Simulation summary

r2SCAN+D3(BJ) run on Se2I2BrCl (P1) finished: mean nearest-neighbour (NN) separation for bromine = 2.929 Å
r2SCAN+rVV10 run on WTlOI3Br (Cm) finished: mean nearest-neighbour (NN) separation for bromine = 2.542 Å, mean nearest-neighbour (NN) separation for iodine = 2.719 Å
r2SCAN+D3(BJ) run on H2InI2Br3 (P1) finished: mean nearest-neighbour (NN) separation for bromine = 2.176 Å
r²SCAN run on Cs4Sn4Br5Cl7 (Pm) finished: mean nearest-neighbour (NN) separation for bromine = 2.925 Å, mean nearest-neighbour (NN) separation for chlorine = 2.729 Å
r2SCAN+D3(BJ) run on RbTaOI2Br2 (C2) finished: mean nearest-neighbour (NN) separation for bromine = 2.543 Å, mean nearest-neighbour (NN) separation for iodine = 2.778 Å
GGA-PBEsol run on KBr2 (C2/m) finished: mean nearest-neighbour (NN) separation for bromine = 2.742 Å
r²SCAN run on Rb3LuBrCl5 (P1) finished: mean nearest-neighbour (NN) separation for bromine = 2.785 Å
HSE run on In2SeBrCl3 (Fmm2) finished: mean nearest-neighbour (NN) separation for bromine = 2.613 Å
GGA-PBEsol run on CsYIn2Br5Cl (P1) finished: mean nearest-neighbour (NN) separation for bromine = 2.790 Å